First-principles data

[DFT-r2SCAN] interface between ZrC and Ge (100): interfacial energy = 0.56 J/m2
[DFT-r2SCAN] Sc3In on GaN(0001): interfacial energy = -2.63 J/m2
[DFT-r2SCAN] interface between TaPd3 and AlAs (110): interfacial energy = 0.59 J/m2
[DFT-r2SCAN] interface between Zr2Si and Si (110), with Pd segregated at the interface: interfacial energy = 0.30 J/m2
[DFT-r2SCAN] interface between PdSn3 and CdTe (001): interfacial energy = 0.33 J/m2
[DFT-r2SCAN] interface between PtGe2 and β-Ga2O3 (001): interfacial energy = 1.19 J/m2
[DFT-r2SCAN] interface between Pt3In and Si (100): interfacial energy = -1.25 J/m2
[DFT-r2SCAN] interface between NiSi2 and CdZnTe2 (110): interfacial energy = 1.03 J/m2
[DFT-r2SCAN] interface between Au2Bi and Si (110): interfacial energy = 0.46 J/m2
[DFT-r2SCAN] interface between Na and InGaAs2 (110): interfacial energy = -0.72 J/m2
[DFT-r2SCAN] interface between RhBi and diamond (110): interfacial energy = 3.93 J/m2
[DFT-r2SCAN] interface between Sc5Si3 and Si (100), with Ba segregated at the interface: interfacial energy = 0.83 J/m2